Calculated properties

optB88-vdW predicts that In4SnPb3 [I-42m] (remark: doubtful: it includes the strain energy of another functional's geometry) has a ΔH_mix relative to InSn (I-4m2) and InPb (I-4m2) of -5.962 meV atom⁻¹.